First-principles data

Q: What does DFT (LDA) give for neutral antisite Zn on the Sc sublattice in Sc4CdZnO8 (scandium cadmium zinc oxide) [F-43m] (28-atom cell, μ_i = μ_i(pure element)) (remark: doubtful: it includes the strain energy of another functional's geometry)?
A: The E_f is 7.5 eV.